[ωB97M-V//ωB97X-D3(BJ)] gaseous FCO, name: fluoroformyl radical: F 2p weight in the added electron's orbital for the strongly elongated anion = 55 %, C 2s weight in the added electron's orbital for the strongly elongated anion = 17 %, C 2p weight in the added electron's orbital for the strongly elongated anion = 13 %, O 2p weight in the added electron's orbital for the strongly elongated anion = 12 %, root-mean-square radius of the extra electron's orbital in the much stretched anion = 1.5 Å